First-principles data

When L21 Fe2MnSi (biaxially strained by -0.8% in the (110) plane) is calculated with r2SCAN, the minimum optical phonon frequency ω_min at the Γ point (imaginary modes negative) is 261.7 cm^-1.
When monoclinic HgLi2SeSnTe3 in Cm, No. 8 (+2.4% [010] uniaxial strain) is calculated with r2SCAN, the minimum optical phonon frequency ω_min at the Γ point (imaginary modes negative) is 32.67 cm^-1.
We ran HSE06 on orthorhombic Nb2P4TaW in Fmm2, No. 42 (same cell size and shape as TaWMo2P4) and found that its calculated energy gap is 0.00 eV.
We ran r2SCAN on K2Te5 in C2/m and found that its electron effective mass is 0.17 m0.
When BaSr3Zn4O8 in Pm is calculated with r2SCAN, the formation enthalpy is -2.30 eV per atom.
When trigonal HfNbTa in P3m1, No. 156 is calculated with PET-OMat-S (machine-learned potential), the bulk modulus is 140 GPa.
We ran PBEsol on trigonal CHfN5Ti5 in P3m1, No. 156 and found that its C33 is 508.8 GPa, its C44 is 221.3 GPa, its Hill-averaged Poisson ratio is 0.224, its longitudinal sound velocity vl (polycrystalline) is 8.776 km/s, its transverse acoustic velocity vT in polycrystalline form is 5.236 km/s and its Debye characteristic temperature from elastic data is 807.4 K.
When monoclinic BiGe2SbTe5 in Cm, No. 8 is calculated with PBEsol (remark: without LO-TO splitting), the highest-frequency Γ mode without LO–TO splitting is 162 cm^-1.